WMoSe2Te2 in P-6m2, -2% uniaxial strain along [11-20]; rev-vdW-DF2; c: 13.67 Å; calculated density: 8.487 g/cc; mean nearest-neighbor separation: 2.630 Å; smallest first-neighbour distance of tellurium: 2.703 Å; longest center-to-vertex distance in the Te coordination polyhedron: 2.716 Å; strain averaged over the two transverse directions: 0.386 %
calomel (HgCl), +1% (100) biaxial strain; r²SCAN+D3(BJ); c: 11.15 Å; calculated density: 7.181 g/cc; longest center-to-vertex distance in the Hg coordination polyhedron: 2.577 Å; out-of-plane strain ε⊥ for the (100) orientation: -1.819 % [experiment: unstrained HgCl (I4/mmm): density 7.15 g/cm³ (298 K); unstrained HgCl (calomel, I4/mmm): a = 4.48, c = 10.906 Å]